DFT results

- Zr3CN in R-3, Hf substituting for Zr, 1 in 18: DFT-PBEsol substitution energy 0.0 eV